Relaxed structures from a DFT study of the reaction O-H* + SiH(NMe2)3 → O-SiH(NMe2)2* + HNMe2 (first ligand exchange) on hydroxylated monoclinic ZrO2(-111), with 2.3 terminal OH, 2.3 bridging OH and 2.3 H2O per nm²

They can include metastable forms and reference structures, such as a clean host or a free molecule. Learned potentials proposed many of the starting structures, and made any amorphous part.

A slab (C4H36N2O84SiZr36), relaxed in r2SCAN+rVV10 with the first 54 atoms held:
163
Lattice="11.9703 0 0 -4.9808 11.1149 0 0 0 30" pbc="T T F"
H 5.86 0.413 6.001
H 0.212 4.119 6
H 6.529 7.819 6
H 2.756 1.686 6.136
H 9.077 5.382 6.142
H 3.428 9.094 6.138
O 3.111 2.58 6.241
H 2.304 3.185 6.204
O -2.541 6.278 6.242
H 8.622 6.88 6.203
O 3.781 9.988 6.242
H 2.974 10.592 6.203
O 6.649 0.411 6.551
O 0.999 4.117 6.552
O 7.317 7.815 6.551
H 7.423 2.475 6.791
H 1.771 6.178 6.793
H -3.879 9.885 6.791
O 7.936 3.178 7.227
O 2.284 6.882 7.227
O -3.366 10.587 7.227
O 10.723 0.509 7.805
O 5.073 4.215 7.805
O -0.578 7.92 7.805
O 4.259 0.51 7.94
O -1.391 4.214 7.941
O 4.928 7.92 7.941
Zr 9.599 2.321 8.351
Zr 3.822 2.596 8.441
Zr 3.948 6.026 8.35
Zr -1.828 6.301 8.441
Zr -1.702 9.731 8.35
Zr 4.492 10.006 8.441
O 8.315 0.715 8.514
O 2.665 4.42 8.515
O -2.986 8.125 8.513
Zr 6.312 0.16 8.611
O 1.773 2 8.566
Zr 0.662 3.865 8.612
O 8.094 5.705 8.568
Zr 6.982 7.569 8.611
O 2.442 9.41 8.565
Zr 0.514 0.441 8.912
Zr 6.833 4.146 8.912
Zr 1.183 7.851 8.912
O 5.869 2.146 9.228
O 0.219 5.851 9.228
O 6.539 9.556 9.228
O -0.573 2.288 9.497
O 5.747 5.994 9.497
O 0.096 9.698 9.497
O 8.567 3.174 9.825
O 2.917 6.88 9.825
O -2.733 10.584 9.825
O 3.784 2.909 10.494
O -1.874 6.61 10.485
O 4.442 10.32 10.495
O 6.683 0.21 10.881
O 1.025 3.904 10.882
O 7.346 7.611 10.872
O 0.891 7.748 11.046
O 0.218 0.343 11.053
O 6.541 4.032 11.054
Zr 5.525 2.041 11.399
Zr -0.13 5.746 11.392
Zr 6.186 9.458 11.396
O 4.243 0.458 11.604
O -1.406 4.163 11.64
O 4.915 7.866 11.627
Zr 0.412 9.764 11.65
Zr -0.265 2.359 11.701
Zr 6.066 6.05 11.653
Zr 2.941 7.259 11.838
Zr -2.715 10.981 11.838
O 9.734 1.736 11.858
Zr 8.596 3.554 11.853
O 4.096 5.43 11.861
O -1.553 9.152 11.864
Zr 8.472 0.15 12.09
Zr 2.819 3.847 12.073
Zr -2.831 7.568 12.06
O 1.781 1.875 12.44
O 8.118 5.565 12.43
O 2.461 9.273 12.432
O 7.314 2 12.645
O 1.659 5.7 12.602
O -3.99 9.42 12.595
O 4.552 2.919 13.008
O -1.09 6.685 12.968
O 5.225 10.392 12.989
O -0.263 2.726 13.738
O 6.093 6.454 13.668
O 0.469 10.23 13.67
O 8.951 3.628 14.038
O 3.28 7.317 13.979
O -2.372 11.044 13.982
O 2.481 3.771 14.233
O -3.182 7.476 14.206
O 8.111 0.053 14.267
Zr 1.496 1.771 14.573
Zr 7.829 5.474 14.554
Zr 2.188 9.163 14.552
O 6.543 3.916 14.781
Zr 2.025 5.74 14.846
O 0.909 7.61 14.78
Zr -3.619 9.451 14.848
O 0.259 0.184 14.914
Zr 7.711 2.062 14.874
Zr 4.535 3.323 15.033
Zr -1.125 7.035 14.99
O 6.355 8.872 14.971
Zr 5.213 10.714 15.037
O 0.026 5.192 15.051
Zr 5.054 7.299 15.146
Zr -0.6 11.012 15.147
O 5.756 1.479 15.213
Zr -1.281 3.609 15.323
O 9.749 1.624 15.528
O 4.083 5.396 15.531
O -1.567 9.119 15.492
O -2.385 5.466 15.644
O 3.286 1.704 15.669
O 3.913 9.081 15.677
O 0.512 2.732 16.241
O 6.721 6.411 16.273
O 0.975 9.965 16.289
H 1.04 3.398 16.702
H 7.236 7.13 16.683
O 1.754 5.68 16.939
O -3.889 9.17 16.92
H 1.476 10.551 16.866
O 7.685 2.544 16.966
H 0.046 8.181 17.096
H 6.164 3.133 17.238
O 5.262 3.564 17.221
H 5.453 4.514 17.23
H 0.504 6.68 17.228
O -0.307 7.277 17.169
O 5.841 10.487 17.206
H 6.758 10.109 17.312
H 3.188 10.993 17.291
H 2.574 5.697 17.441
H -3.06 9.151 17.407
H 10.607 0.119 17.807
H 8.636 5.256 17.892
N 10.055 3.666 17.954
H -1.661 5.771 18.093
Si 8.679 2.57 18.224
C 9.582 5.015 18.375
C 3.288 11.028 18.375
H -0.334 2.372 18.526
H 0.077 4.096 18.49
N 9.203 0.977 18.74
C -0.703 3.372 18.744
H 3.687 10.058 18.679
H 7.277 0.044 18.837
H 7.951 3.142 19.396
H 9.441 5.041 19.463
H -0.898 3.475 19.819
C 9.534 0.866 20.164
H 5.076 11.036 20.346
H 10.188 1.677 20.478
H 8.638 0.888 20.799

A slab (C4H36N2O84SiZr36), relaxed in r2SCAN+rVV10 with the first 54 atoms held:
163
Lattice="11.9703 0 0 -4.9808 11.1149 0 0 0 30" pbc="T T F"
H 5.86 0.413 6.001
H 0.212 4.119 6
H 6.529 7.819 6
H 2.756 1.686 6.136
H 9.077 5.382 6.142
H 3.428 9.094 6.138
O 3.111 2.58 6.241
H 2.304 3.185 6.204
O -2.541 6.278 6.242
H 8.622 6.88 6.203
O 3.781 9.988 6.242
H 2.974 10.592 6.203
O 6.649 0.411 6.551
O 0.999 4.117 6.552
O 7.317 7.815 6.551
H 7.423 2.475 6.791
H 1.771 6.178 6.793
H -3.879 9.885 6.791
O 7.936 3.178 7.227
O 2.284 6.882 7.227
O -3.366 10.587 7.227
O 10.723 0.509 7.805
O 5.073 4.215 7.805
O -0.578 7.92 7.805
O 4.259 0.51 7.94
O -1.391 4.214 7.941
O 4.928 7.92 7.941
Zr 9.599 2.321 8.351
Zr 3.822 2.596 8.441
Zr 3.948 6.026 8.35
Zr -1.828 6.301 8.441
Zr -1.702 9.731 8.35
Zr 4.492 10.006 8.441
O 8.315 0.715 8.514
O 2.665 4.42 8.515
O -2.986 8.125 8.513
Zr 6.312 0.16 8.611
O 1.773 2 8.566
Zr 0.662 3.865 8.612
O 8.094 5.705 8.568
Zr 6.982 7.569 8.611
O 2.442 9.41 8.565
Zr 0.514 0.441 8.912
Zr 6.833 4.146 8.912
Zr 1.183 7.851 8.912
O 5.869 2.146 9.228
O 0.219 5.851 9.228
O 6.539 9.556 9.228
O -0.573 2.288 9.497
O 5.747 5.994 9.497
O 0.096 9.698 9.497
O 8.567 3.174 9.825
O 2.917 6.88 9.825
O -2.733 10.584 9.825
O 3.785 2.918 10.493
O -1.872 6.619 10.487
O 4.445 10.323 10.493
O 6.683 0.212 10.88
O 1.029 3.905 10.881
O 7.347 7.616 10.872
O 0.889 7.749 11.046
O 0.219 0.341 11.051
O 6.54 4.037 11.054
Zr 5.52 2.042 11.399
Zr -0.131 5.75 11.395
Zr 6.187 9.456 11.394
O 4.242 0.454 11.591
O -1.405 4.164 11.624
O 4.911 7.867 11.616
Zr -0.261 2.355 11.681
Zr 6.066 6.054 11.658
Zr 0.411 9.766 11.654
Zr 8.593 3.567 11.846
Zr 2.94 7.264 11.84
Zr -2.712 10.979 11.843
O 9.738 1.74 11.865
O 4.102 5.431 11.885
O -1.55 9.152 11.879
Zr 8.47 0.154 12.085
Zr 2.819 3.847 12.078
Zr -2.832 7.567 12.069
O 1.785 1.87 12.439
O 8.116 5.578 12.429
O 2.453 9.276 12.431
O 7.316 2.004 12.635
O 1.662 5.705 12.602
O -3.989 9.42 12.604
O 4.53 2.888 13.009
O -1.099 6.674 12.976
O 5.22 10.381 12.987
O -0.233 2.753 13.71
O 6.113 6.506 13.666
O 0.471 10.251 13.68
O 8.957 3.653 14.004
O 3.283 7.342 13.986
O -2.356 11.051 13.991
O 2.48 3.775 14.243
O -3.177 7.482 14.227
O 8.104 0.056 14.255
Zr 1.517 1.773 14.578
Zr 7.829 5.478 14.565
Zr 2.19 9.175 14.562
O 6.513 3.936 14.655
Zr 7.711 2.085 14.847
O 0.903 7.619 14.781
O 0.26 0.2 14.88
Zr 2.028 5.756 14.85
Zr -3.612 9.463 14.856
Zr 4.541 3.34 15.033
O 0.033 5.193 15.038
Zr -1.128 7.036 15.008
O 6.36 8.893 15.01
Zr 5.198 10.725 15.025
Zr 5.059 7.318 15.145
Zr -1.268 3.611 15.234
Zr -0.582 11.018 15.172
O 5.779 1.502 15.271
O 9.751 1.631 15.465
O 4.085 5.411 15.511
O -1.561 9.132 15.514
O 3.294 1.708 15.679
O -2.384 5.457 15.674
O 3.923 9.108 15.7
O 0.454 2.689 16.266
O 6.695 6.386 16.273
O 1.009 9.966 16.293
H 7.228 7.057 16.732
O 7.783 2.886 16.818
H 0.956 3.34 16.778
O 1.76 5.721 16.931
O -3.909 9.254 16.931
H 1.562 10.486 16.886
H 6.268 3.32 17.156
O 5.321 3.656 17.183
H 5.429 4.62 17.187
H 0.461 6.623 17.247
O -0.359 7.211 17.184
H -0.013 8.119 17.164
O 5.914 10.714 17.227
H 6.768 10.175 17.256
H 11.138 0.518 17.409
H 10.186 3.465 17.443
H 2.558 5.731 17.466
H -3.107 9.252 17.461
H 7.36 0.725 17.829
Si 8.846 3.049 18.025
H -2.254 5.74 18.142
H 3.646 10.661 18.288
C 8.076 0.44 18.605
H 8.191 6.348 18.798
N 8.954 1.563 18.852
C 9.03 5.661 18.983
N 8.572 4.297 19.15
H 7.499 0.188 19.507
H 10.456 0.496 19.876
H -2.423 6.009 19.886
C 9.822 1.383 19.998
H 10.468 2.254 20.123
H 6.728 4.737 20.094
C 7.635 4.136 20.244
H 7.336 3.091 20.34
H 9.246 1.256 20.926
H 8.089 4.451 21.193

A slab (C4H36N2O84SiZr36), relaxed in r2SCAN+rVV10 with the first 54 atoms held:
163
Lattice="11.9703 0 0 -4.9808 11.1149 0 0 0 30" pbc="T T F"
H 5.86 0.413 6.001
H 0.212 4.119 6
H 6.529 7.819 6
H 2.756 1.686 6.136
H 9.077 5.382 6.142
H 3.428 9.094 6.138
O 3.111 2.58 6.241
H 2.304 3.185 6.204
O -2.541 6.278 6.242
H 8.622 6.88 6.203
O 3.781 9.988 6.242
H 2.974 10.592 6.203
O 6.649 0.411 6.551
O 0.999 4.117 6.552
O 7.317 7.815 6.551
H 7.423 2.475 6.791
H 1.771 6.178 6.793
H -3.879 9.885 6.791
O 7.936 3.178 7.227
O 2.284 6.882 7.227
O -3.366 10.587 7.227
O 10.723 0.509 7.805
O 5.073 4.215 7.805
O -0.578 7.92 7.805
O 4.259 0.51 7.94
O -1.391 4.214 7.941
O 4.928 7.92 7.941
Zr 9.599 2.321 8.351
Zr 3.822 2.596 8.441
Zr 3.948 6.026 8.35
Zr -1.828 6.301 8.441
Zr -1.702 9.731 8.35
Zr 4.492 10.006 8.441
O 8.315 0.715 8.514
O 2.665 4.42 8.515
O -2.986 8.125 8.513
Zr 6.312 0.16 8.611
O 1.773 2 8.566
Zr 0.662 3.865 8.612
O 8.094 5.705 8.568
Zr 6.982 7.569 8.611
O 2.442 9.41 8.565
Zr 0.514 0.441 8.912
Zr 6.833 4.146 8.912
Zr 1.183 7.851 8.912
O 5.869 2.146 9.228
O 0.219 5.851 9.228
O 6.539 9.556 9.228
O -0.573 2.288 9.497
O 5.747 5.994 9.497
O 0.096 9.698 9.497
O 8.567 3.174 9.825
O 2.917 6.88 9.825
O -2.733 10.584 9.825
O 3.779 2.898 10.497
O -1.877 6.599 10.486
O 4.44 10.315 10.495
O 6.68 0.209 10.881
O 1.023 3.901 10.883
O 7.346 7.609 10.874
O 0.89 7.744 11.045
O 0.219 0.343 11.051
O 6.541 4.032 11.053
Zr 5.523 2.04 11.401
Zr -0.13 5.743 11.391
Zr 6.182 9.458 11.397
O 4.246 0.458 11.628
O 4.918 7.864 11.638
Zr 0.412 9.758 11.648
Zr -0.266 2.355 11.703
O -1.405 4.162 11.658
Zr 6.065 6.048 11.654
O 4.092 5.428 11.848
Zr 2.943 7.256 11.84
O -1.559 9.151 11.85
Zr -2.717 10.98 11.837
O 9.73 1.736 11.851
Zr 8.593 3.553 11.855
Zr 8.47 0.151 12.091
Zr 2.819 3.846 12.075
Zr -2.831 7.567 12.059
O 1.778 1.871 12.448
O 8.112 5.559 12.439
O 2.464 9.268 12.431
O 7.31 2.002 12.645
O 1.66 5.697 12.604
O -3.989 9.422 12.594
O 4.562 2.945 13.008
O -1.079 6.699 12.965
O 5.229 10.406 12.985
O -0.274 2.705 13.742
O 6.073 6.416 13.674
O 0.454 10.171 13.67
O 8.924 3.615 14.046
O 3.276 7.314 13.98
O -2.378 11.04 13.986
O 2.473 3.756 14.231
O -3.182 7.472 14.197
O 8.107 0.041 14.264
Zr 1.491 1.768 14.586
Zr 7.817 5.475 14.571
Zr 2.189 9.15 14.554
Zr 2.024 5.73 14.846
O 0.917 7.596 14.834
Zr -3.626 9.443 14.841
O 0.261 0.18 14.936
Zr 7.699 2.044 14.886
O 6.544 3.909 14.907
O 6.346 8.871 14.935
Zr 4.535 3.332 15.032
O 0.018 5.177 15.023
Zr -1.125 7.024 14.986
Zr 5.209 10.707 15.036
O 5.735 1.45 15.122
Zr -0.605 10.995 15.132
Zr 5.059 7.287 15.161
Zr -1.292 3.6 15.312
O 9.736 1.618 15.534
O 4.073 5.385 15.517
O -1.57 9.105 15.504
O -2.382 5.461 15.633
O 3.279 1.696 15.701
O 3.916 9.074 15.68
O 6.763 6.475 16.245
O 0.5 2.748 16.252
O 0.988 9.995 16.291
H 7.269 7.213 16.636
H 1.016 3.455 16.672
H 1.503 10.611 16.823
O 1.737 5.568 16.935
O -3.908 9.108 16.907
O 7.6 2.346 17.012
H 0.47 6.587 17.243
O -0.333 7.191 17.195
H 0.03 8.091 17.154
O 5.841 10.466 17.198
H 6.062 2.913 17.282
O 5.103 3.203 17.286
H 6.749 10.077 17.313
H 2.565 5.579 17.427
H -3.076 9.07 17.388
H 3.236 10.778 17.431
H 4.603 2.45 17.62
H 10.592 0.079 17.822
H 8.399 5.133 17.84
N 9.922 3.639 17.943
H -1.934 5.757 18.049
Si 8.623 2.46 18.244
C 9.354 4.961 18.336
H -0.079 4.207 18.439
H -0.386 2.467 18.54
C 3.345 10.912 18.506
C -0.813 3.45 18.728
N 9.245 0.905 18.782
H 3.769 9.979 18.884
H 2.356 11.054 18.97
H 7.875 2.993 19.424
H 9.198 4.995 19.421
H -1.002 3.579 19.802
C 9.633 0.863 20.195
H 5.207 11.056 20.394
H 10.274 1.703 20.452
H 8.761 0.885 20.864

A slab (C4H36N2O84SiZr36), relaxed in r2SCAN+rVV10 with the first 54 atoms held:
163
Lattice="11.9703 0 0 -4.9808 11.1149 0 0 0 30" pbc="T T F"
H 5.86 0.413 6.001
H 0.212 4.119 6
H 6.529 7.819 6
H 2.756 1.686 6.136
H 9.077 5.382 6.142
H 3.428 9.094 6.138
O 3.111 2.58 6.241
H 2.304 3.185 6.204
O -2.541 6.278 6.242
H 8.622 6.88 6.203
O 3.781 9.988 6.242
H 2.974 10.592 6.203
O 6.649 0.411 6.551
O 0.999 4.117 6.552
O 7.317 7.815 6.551
H 7.423 2.475 6.791
H 1.771 6.178 6.792
H -3.879 9.885 6.791
O 7.936 3.178 7.227
O 2.284 6.882 7.227
O -3.366 10.587 7.227
O 10.723 0.509 7.805
O 5.073 4.215 7.805
O -0.578 7.92 7.805
O 4.259 0.51 7.94
O -1.391 4.214 7.941
O 4.928 7.92 7.941
Zr 9.599 2.321 8.351
Zr 3.822 2.596 8.441
Zr 3.948 6.026 8.35
Zr -1.828 6.301 8.441
Zr -1.702 9.731 8.35
Zr 4.492 10.006 8.441
O 8.315 0.715 8.514
O 2.665 4.42 8.515
O -2.986 8.125 8.513
Zr 6.312 0.16 8.612
O 1.773 2 8.566
Zr 0.662 3.864 8.612
O 8.094 5.704 8.568
Zr 6.982 7.569 8.612
O 2.442 9.41 8.565
Zr 0.514 0.441 8.912
Zr 6.834 4.146 8.912
Zr 1.183 7.85 8.912
O 5.869 2.146 9.228
O 0.219 5.851 9.228
O 6.539 9.556 9.228
O -0.573 2.288 9.497
O 5.747 5.994 9.497
O 0.096 9.698 9.497
O 8.567 3.174 9.825
O 2.917 6.88 9.825
O -2.733 10.584 9.825
O 3.784 2.91 10.49
O -1.874 6.607 10.486
O 4.442 10.317 10.496
O 6.683 0.213 10.881
O 1.023 3.903 10.884
O 7.347 7.614 10.873
O 0.889 7.748 11.045
O 0.219 0.34 11.053
O 6.54 4.032 11.053
Zr 5.524 2.04 11.395
Zr -0.131 5.746 11.395
Zr 6.184 9.457 11.394
O 4.243 0.453 11.596
O -1.404 4.161 11.649
O 4.913 7.868 11.628
Zr -0.267 2.357 11.708
Zr 6.067 6.049 11.652
Zr 0.41 9.764 11.651
Zr 2.939 7.263 11.837
Zr -2.713 10.979 11.836
O 9.73 1.739 11.853
Zr 8.595 3.559 11.856
O 4.096 5.43 11.867
O -1.553 9.148 11.866
Zr 8.468 0.156 12.09
Zr 2.816 3.848 12.066
Zr -2.829 7.562 12.062
O 1.782 1.871 12.434
O 8.118 5.565 12.43
O 2.456 9.275 12.431
O 7.315 2.005 12.647
O 1.659 5.704 12.598
O -3.989 9.417 12.605
O 4.536 2.899 12.995
O -1.09 6.68 12.976
O 5.232 10.41 12.987
O -0.261 2.699 13.747
O 6.099 6.463 13.656
O 0.464 10.233 13.676
O 8.957 3.642 14.046
O 3.27 7.331 13.979
O -2.373 11.041 13.977
O 2.474 3.773 14.223
O -3.172 7.464 14.208
O 8.1 0.049 14.258
Zr 1.501 1.765 14.568
Zr 7.824 5.476 14.564
Zr 2.186 9.169 14.555
O 6.516 3.928 14.713
Zr 2.018 5.748 14.838
O 0.898 7.617 14.781
Zr -3.62 9.442 14.834
Zr 7.71 2.074 14.872
O 6.346 8.874 14.928
O 0.278 0.177 14.992
Zr 4.527 3.33 15.01
Zr -1.134 7.025 15.006
Zr 5.198 10.706 15.027
O 0.015 5.193 15.055
Zr 5.054 7.301 15.132
O 5.767 1.489 15.239
Zr -0.599 11.015 15.156
Zr -1.283 3.6 15.346
O 9.752 1.602 15.499
O 4.075 5.397 15.504
O -1.578 9.135 15.511
O 3.291 1.7 15.657
O -2.4 5.462 15.706
O 3.922 9.094 15.688
O 0.561 2.756 16.243
O 6.694 6.418 16.247
O 1.004 9.981 16.296
H 1.082 3.449 16.673
H 7.229 7.126 16.662
O 7.71 2.765 16.887
O 1.774 5.714 16.927
O -3.955 8.95 16.878
H 1.54 10.546 16.863
H 0.046 8.22 17.083
H 6.099 3.146 17.197
O 5.193 3.562 17.204
H 5.371 4.515 17.234
H 0.499 6.726 17.241
O -0.309 7.318 17.176
H 6.695 9.816 17.22
O 5.916 10.459 17.243
H 2.599 5.724 17.421
H -3.162 8.945 17.422
H 11.312 0.189 17.453
N 10.186 3.493 17.801
Si 8.411 3.632 18.044
H 9.965 1.419 18.058
H 8.124 5.078 18.053
H -1.449 5.555 18.115
H -0.325 2.017 18.171
H -0.007 4.547 18.29
C 10.603 2.221 18.424
C -1.081 4.601 18.482
H 7.566 1.099 18.887
H 10.504 2.275 19.514
N 7.89 3.05 19.564
H -1.234 4.552 19.568
C 7.574 1.662 19.822
H 6.583 1.569 20.283
H 8.303 1.191 20.497
H 8.054 4.922 20.486
C 7.878 3.878 20.75
H 6.907 3.817 21.258
H 8.648 3.575 21.475

A slab (C4H36N2O84SiZr36), relaxed in r2SCAN+rVV10 with the first 54 atoms held:
163
Lattice="11.9703 0 0 -4.9808 11.1149 0 0 0 30" pbc="T T F"
H 5.86 0.413 6.001
H 0.212 4.119 6
H 6.529 7.819 6
H 2.756 1.686 6.136
H 9.077 5.382 6.142
H 3.428 9.094 6.138
O 3.111 2.58 6.241
H 2.304 3.185 6.204
O -2.541 6.278 6.242
H 8.622 6.88 6.203
O 3.781 9.988 6.242
H 2.974 10.592 6.203
O 6.649 0.411 6.551
O 0.999 4.117 6.552
O 7.317 7.815 6.551
H 7.423 2.475 6.791
H 1.771 6.178 6.792
H -3.879 9.885 6.791
O 7.936 3.178 7.227
O 2.284 6.882 7.227
O -3.366 10.587 7.227
O 10.723 0.509 7.805
O 5.073 4.215 7.805
O -0.578 7.92 7.805
O 4.259 0.51 7.94
O -1.391 4.214 7.941
O 4.928 7.92 7.941
Zr 9.599 2.321 8.351
Zr 3.822 2.596 8.441
Zr 3.948 6.026 8.35
Zr -1.828 6.301 8.441
Zr -1.702 9.731 8.35
Zr 4.492 10.006 8.441
O 8.315 0.715 8.514
O 2.665 4.42 8.515
O -2.986 8.125 8.513
Zr 6.312 0.16 8.612
O 1.773 2 8.566
Zr 0.662 3.864 8.612
O 8.094 5.704 8.568
Zr 6.982 7.569 8.612
O 2.442 9.41 8.565
Zr 0.514 0.441 8.912
Zr 6.834 4.146 8.912
Zr 1.183 7.85 8.912
O 5.869 2.146 9.228
O 0.219 5.851 9.228
O 6.539 9.556 9.228
O -0.573 2.288 9.497
O 5.747 5.994 9.497
O 0.096 9.698 9.497
O 8.567 3.174 9.825
O 2.917 6.88 9.825
O -2.733 10.584 9.825
O 3.78 2.906 10.492
O -1.875 6.615 10.491
O 4.446 10.321 10.495
O 6.681 0.206 10.88
O 1.028 3.903 10.877
O 7.346 7.613 10.876
O 0.219 0.337 11.05
O 0.89 7.747 11.048
O 6.542 4.039 11.052
Zr 5.522 2.04 11.399
Zr -0.136 5.75 11.398
Zr 6.185 9.455 11.4
O 4.246 0.455 11.621
O -1.405 4.164 11.634
O 4.912 7.866 11.624
Zr -0.256 2.349 11.665
Zr 6.066 6.054 11.658
Zr 0.412 9.763 11.657
Zr 8.591 3.561 11.845
Zr 2.939 7.263 11.84
Zr -2.713 10.97 11.848
O 9.74 1.737 11.86
O 4.096 5.433 11.869
O -1.556 9.15 11.863
Zr 8.472 0.152 12.089
Zr 2.821 3.847 12.074
Zr -2.833 7.568 12.078
O 1.788 1.862 12.443
O 8.115 5.573 12.438
O 2.453 9.274 12.436
O 7.313 2.002 12.625
O 1.66 5.702 12.604
O -3.99 9.415 12.61
O 4.55 2.932 12.999
O -1.096 6.691 12.983
O 5.221 10.381 12.993
O -0.232 2.745 13.689
O 6.102 6.48 13.674
O 0.45 10.193 13.688
O 8.939 3.637 14.003
O 3.274 7.328 13.982
O -2.362 11.036 14.006
O 2.478 3.761 14.234
O -3.18 7.473 14.246
O 8.106 0.059 14.261
Zr 1.514 1.764 14.586
Zr 7.832 5.473 14.572
Zr 2.185 9.164 14.568
O 6.538 3.923 14.761
Zr 2.025 5.741 14.846
O 0.248 0.204 14.88
Zr 7.701 2.072 14.864
O 0.915 7.6 14.86
Zr -3.614 9.46 14.883
Zr 4.528 3.321 15.029
O 0.02 5.184 14.981
Zr -1.131 7.018 15.023
O 6.363 8.889 15.033
Zr 5.197 10.725 15.04
O 5.732 1.486 15.157
Zr -1.257 3.589 15.187
Zr 5.052 7.308 15.15
Zr -0.584 11.002 15.18
O 9.756 1.653 15.483
O 4.072 5.41 15.521
O -1.555 9.101 15.537
O 3.282 1.702 15.692
O -2.387 5.418 15.691
O 3.923 9.093 15.682
O 0.452 2.739 16.255
O 6.688 6.374 16.282
O 1.044 10.012 16.29
H 0.966 3.454 16.673
H 7.211 7.03 16.768
H 1.633 10.539 16.847
O 7.631 2.511 16.928
O 1.702 5.495 16.918
O -3.888 9.388 16.955
H 6.188 3.17 17.195
O 5.278 3.604 17.193
H 5.47 4.555 17.184
O -0.382 7.082 17.22
O 5.828 10.706 17.244
H 0.413 6.465 17.261
H -0.005 7.975 17.255
H 6.736 10.284 17.309
H 2.502 5.498 17.451
H -3.08 9.368 17.476
H 10.846 0.505 17.57
H 9.568 3.924 17.727
H 8.093 0.159 17.808
Si 8.053 1.601 18.205
H -0.795 3.442 18.358
C 10.097 3.447 18.558
N 9.601 2.1 18.77
H 0.84 11.071 18.841
H 4.848 1.439 18.956
C 5.673 0.874 19.415
H 9.935 4.095 19.433
N 6.904 1.638 19.477
H 11.252 1.447 19.899
H 9.802 0.44 20.036
C 10.157 1.47 19.955
H 6.011 3.489 20.019
C 6.804 2.798 20.341
H 7.748 3.347 20.345
H 5.355 0.58 20.422
H 9.88 1.999 20.879
H 6.584 2.495 21.372
